1. Bi2GeS4 in No. 166: r2SCAN+rVV10 (remark: has imaginary modes; without LO-TO splitting) highest zone-center phonon 278 cm⁻¹